Computed values

At the HSE06 ΔSCF on r²SCAN geometries level, a Ga atom (neighbours O at 1.87, 1.87 and 1.88 Å; H at 1.57 Å; nearest metal Zn at 2.94 Å; 1.57 Å from the defect) at an O vacancy holding one H (charge -1; as H on metal; the missing O was bonded to 2 In and 1 Ga; nearest metals In at 1.9 Å, Ga at 1.9 Å, In at 2.1 Å, Zn at 3.9 Å and Zn at 3.9 Å) in low-density amorphous InGaZnO4 (5.53 g/cm³) (remark: not checked against measurements; a learned potential made the glass; metals trap two of the electrons, and in HSE06 such forms are almost never as stable as charge +1; without the cell's charged background, about 0.2 eV higher per unit of positive charge) shows a Ga 2p core-level binding energy shift relative to the Ga average in the defect-free film of -0.26 eV.